Computed values

crystal, symmetry, functional, E_f [eV/atom]
Ba5PdAg2, "C2/c, #15", DFT (r2SCAN), -0.3
K2GeBr2Cl2, "I4/mmm, #139", r2SCAN+rVV10, -1.5
CaSbO2I, "P21/m, #11", DFT (r2SCAN), -2.0
CaAu2Sb, "Pmmm, #47", DFT (r2SCAN), -0.6